Calculated properties

Calculations on XeF2 adsorbed on hydroxylated m-HfO2(001), 7.6 bridging OH nm⁻² (coverage 0.95 per nm², intact) with r²SCAN+rVV10 (remark: at best metastable, as a reacted form is lower in r2SCAN+rVV10) yield a deformation energy of the surface of 0.20 eV, a deformation energy of the adsorbate of 0.07 eV, an interaction energy of the deformed adsorbate and surface of -1.08 eV, a nonlocal dispersion term of the adsorption energy of -0.27 eV, a zero-point energy change on adsorption of 0.02 eV and a highest harmonic wavenumber of the adsorbate of 547 cm-1.

Calculations on clean InAs(110) with adsorbed CF2 (coverage 0.64 per nm², intact) with r²SCAN+rVV10 (remark: a bond of the surface opens) yield a deformation energy of the surface of 1.17 eV, a deformation energy of the adsorbate of 0.26 eV, an interaction energy of the deformed adsorbate and surface of -2.56 eV, a nonlocal dispersion term of the adsorption energy of -0.16 eV, a zero-point energy change on adsorption of 0.07 eV and a highest harmonic wavenumber of the adsorbate of 1023 cm-1.

With r²SCAN+rVV10, we obtain for NH2 adsorbed on bare RuO2(110) (coverage 0.85 per nm², intact) (remark: the slab's magnetism is unchecked; the slab's magnetism is probably much exaggerated) a deformation energy of the surface of 0.30 eV, a deformation energy of the adsorbate of 0.06 eV, an interaction energy of the deformed adsorbate and surface of -2.93 eV, a nonlocal dispersion term of the adsorption energy of -0.17 eV, a zero-point energy change on adsorption of 0.17 eV and a highest harmonic wavenumber of the adsorbate of 3574 cm-1.